{"compound": "Ra2LaI2Br5", "space_group": "P21/m", "method": "r²SCAN+rVV10", "minimum optical vibrational frequency [cm^-1]": 26, "maximum phonon frequency ω_max [cm^-1]": 159}
{"compound": "cubic caesium lead bromide", "method": "an optimally tuned hybrid (PBE-based, with a spin-orbit correction)", "calculated difference between the minimum direct gap and the fundamental gap with the optimally tuned hybrid functional [eV]": 0.00}